Formula	Space group	Case	Theory	Result
Mo3Ni2N	P4132	neutral H interstitial, 24-atom cell	WC	DOS within ~0.4 eV of EF 0.583 states/eV per atom
monoclinic Si₅CGe₄	Cm	substitutional In on the Si site (In_Si) (site 4 of 5), 1/20 substitution	DFT-PBEsol	DOS within ~0.4 eV of EF 0.125 states/eV per atom
monoclinic Zn₆S₅Te	C2	-	DFT-PBEsol	atomic volume 20 A^3/atom
MgAuCu2	P4/mmm	-	HISS	DOS within ~0.4 eV of EF 0.238 states/eV per atom